Calculated properties

We ran DFT-HSE06 on MgAuZn2 (I4/mmm) (in the unit cell of MgPdZn2) and found that its mean density of states in a window of roughly ±0.2 eV centred on EF is 0.271 states/eV per atom and its average electron speed at the Fermi level is 10.86 10⁵ m/s.

When ordered GaSe0.5S0.5 (Pmn21) is calculated with DFT-PBEsol, the E_form is -0.52 eV/atom.

We ran HSE06+D3(BJ) on CTe2 (Ibam) (remark: doubtful: the gap is so narrow that the bands may be crossed or inverted) and found that its calculated E_gap is 0.02 eV.

When CoNi5 (P4/mmm) is calculated with MACE-MPA-0 (machine-learned potential), the elastic stiffness coefficient c44 is 138.5 GPa, the Hill-averaged Poisson ratio is 0.300, the longitudinal wave velocity of the polycrystalline aggregate is 6.287 km/s, the speed of sound (shear waves, polycrystal) is 3.363 km/s and the θD from the mean sound velocity is 503.8 K.